First-principles data

Within a collision-limit estimate on PBE0-D3(BJ), the gas-phase reaction PCl2(OSiMe3) → PCl2 + OSiMe3 (remark: not checked against measurements) is found to have a log10 of an upper bound on the high-pressure rate constant in s⁻¹ (200 °C) of -25.7, a log10 of an upper bound on the high-pressure rate constant in s⁻¹ (300 °C) of -17.8 and a log10 of an upper bound on the high-pressure rate constant in s⁻¹ (400 °C) of -12.2.

Within a collision-limit estimate on r²SCAN-D4//PBE0-D3(BJ), the gas-phase reaction W(CO)5(thf) → W(CO)4(thf) + CO (thf: tetrahydrofuran) (remark: not checked against measurements) is found to have a log10 of an upper bound on the high-pressure rate constant in s⁻¹ (200 °C) of -1.4, a log10 of an upper bound on the high-pressure rate constant in s⁻¹ (300 °C) of 2.0 and a log10 of an upper bound on the high-pressure rate constant in s⁻¹ (400 °C) of 4.3.

the gas-phase reaction In(triaz) → In + triaz (triaz: 1,3-diisopropyltriazenido) was studied in a collision-limit estimate on ωB97M(2)//PBE0-D3(BJ) (remark: not checked against measurements; spin-orbit coupling is treated only roughly), where its log10 of an upper bound on the high-pressure rate constant in s⁻¹ (200 °C) equals -17.4, its log10 of an upper bound on the high-pressure rate constant in s⁻¹ (300 °C) equals -11.4 and its log10 of an upper bound on the high-pressure rate constant in s⁻¹ (400 °C) equals -7.2.

the gas-phase reaction Nb(vinyl)F4 → NbF4 + vinyl was studied in a collision-limit estimate on ωB97M-V//PBE0-D3(BJ) (remark: not checked against measurements), where its log10 of an upper bound on the high-pressure rate constant in s⁻¹ (200 °C) equals -9.5, its log10 of an upper bound on the high-pressure rate constant in s⁻¹ (300 °C) equals -4.5 and its log10 of an upper bound on the high-pressure rate constant in s⁻¹ (400 °C) equals -1.0.

the gas-phase reaction [BH2(SMe)]2 → 2 BH2(SMe) was studied in a collision-limit estimate on PBE0-D3(BJ) (remark: not checked against measurements), where its log10 of an upper bound on the high-pressure rate constant in s⁻¹ (200 °C) equals 8.1, its log10 of an upper bound on the high-pressure rate constant in s⁻¹ (300 °C) equals 10.0 and its log10 of an upper bound on the high-pressure rate constant in s⁻¹ (400 °C) equals 11.3.

Within a collision-limit estimate on r²SCAN-D4//PBE0-D3(BJ), the gas-phase reaction ZnCpCl → ZnCp + Cl (remark: not checked against measurements) is found to have a log10 of an upper bound on the high-pressure rate constant in s⁻¹ (200 °C) of -29.6, a log10 of an upper bound on the high-pressure rate constant in s⁻¹ (300 °C) of -21.5 and a log10 of an upper bound on the high-pressure rate constant in s⁻¹ (400 °C) of -15.8.

the gas-phase reaction Ir(hfac)(C2H4)2 → Ir(C2H4)2 + hfac (hfac: hexafluoroacetylacetonato) was studied in a collision-limit estimate on PBE0-D3(BJ) (remark: not checked against measurements), where its log10 of an upper bound on the high-pressure rate constant in s⁻¹ (200 °C) equals -21.2, its log10 of an upper bound on the high-pressure rate constant in s⁻¹ (300 °C) equals -13.7 and its log10 of an upper bound on the high-pressure rate constant in s⁻¹ (400 °C) equals -8.4.

the gas-phase reaction YCp3(OMe2) → YCp3 + Me2O was studied in a collision-limit estimate on CCSD(T)//PBE0-D3(BJ) (remark: not checked against measurements), where its log10 of an upper bound on the high-pressure rate constant in s⁻¹ (200 °C) equals 11.7 and its log10 of an upper bound on the high-pressure rate constant in s⁻¹ (300 °C) equals 12.8.

Within a collision-limit estimate on ωB97M(2)//PBE0-D3(BJ), the gas-phase reaction SnMe3Et → SnMe3 + Et (remark: not checked against measurements) is found to have a log10 of an upper bound on the high-pressure rate constant in s⁻¹ (200 °C) of -11.5, a log10 of an upper bound on the high-pressure rate constant in s⁻¹ (300 °C) of -6.1 and a log10 of an upper bound on the high-pressure rate constant in s⁻¹ (400 °C) of -2.3.

Within a collision-limit estimate on r²SCAN-D4//PBE0-D3(BJ), the gas-phase reaction [La(OSiMe3)3]2 → 2 La(OSiMe3)3 (remark: not checked against measurements) is found to have a log10 of an upper bound on the high-pressure rate constant in s⁻¹ (200 °C) of -4.5, a log10 of an upper bound on the high-pressure rate constant in s⁻¹ (300 °C) of 0.0 and a log10 of an upper bound on the high-pressure rate constant in s⁻¹ (400 °C) of 3.2.

the gas-phase reaction CdF → Cd + F was studied in a collision-limit estimate on ωB97M(2)//PBE0-D3(BJ) (remark: not checked against measurements), where its log10 of an upper bound on the high-pressure rate constant in s⁻¹ (200 °C) equals -12.9, its log10 of an upper bound on the high-pressure rate constant in s⁻¹ (300 °C) equals -8.1 and its log10 of an upper bound on the high-pressure rate constant in s⁻¹ (400 °C) equals -4.8.

the gas-phase reaction Ta(NtBu)(OtBu)3 → Ta(NtBu)(OtBu)2 + OtBu was studied in a collision-limit estimate on ωB97M(2)//PBE0-D3(BJ) (remark: not checked against measurements), where its log10 of an upper bound on the high-pressure rate constant in s⁻¹ (200 °C) equals -32.5, its log10 of an upper bound on the high-pressure rate constant in s⁻¹ (300 °C) equals -23.0 and its log10 of an upper bound on the high-pressure rate constant in s⁻¹ (400 °C) equals -16.3.

Within a collision-limit estimate on ωB97M(2)//PBE0-D3(BJ), the gas-phase reaction ScCl2(OSiMe3) → ScCl2 + OSiMe3 (remark: not checked against measurements) is found to have a log10 of an upper bound on the high-pressure rate constant in s⁻¹ (200 °C) of -43.6, a log10 of an upper bound on the high-pressure rate constant in s⁻¹ (300 °C) of -32.7 and a log10 of an upper bound on the high-pressure rate constant in s⁻¹ (400 °C) of -25.0.

the gas-phase reaction [AlMe2Et]2 → 2 AlMe2Et was studied in a collision-limit estimate on CCSD(T)//PBE0-D3(BJ) (remark: not checked against measurements), where its log10 of an upper bound on the high-pressure rate constant in s⁻¹ (200 °C) equals 12.7.

Within a collision-limit estimate on CCSD(T)//PBE0-D3(BJ), the gas-phase reaction InCl2(hmds) → InCl2 + hmds (hmds: bis(trimethylsilyl)amido) (remark: not checked against measurements) is found to have a log10 of an upper bound on the high-pressure rate constant in s⁻¹ (200 °C) of -16.1, a log10 of an upper bound on the high-pressure rate constant in s⁻¹ (300 °C) of -9.7 and a log10 of an upper bound on the high-pressure rate constant in s⁻¹ (400 °C) of -5.1.

the gas-phase reaction S(NH2)2 → S(NH2) + NH2 was studied in a collision-limit estimate on ωB97M(2)//PBE0-D3(BJ) (remark: not checked against measurements), where its log10 of an upper bound on the high-pressure rate constant in s⁻¹ (200 °C) equals -9.5, its log10 of an upper bound on the high-pressure rate constant in s⁻¹ (300 °C) equals -4.6 and its log10 of an upper bound on the high-pressure rate constant in s⁻¹ (400 °C) equals -1.1.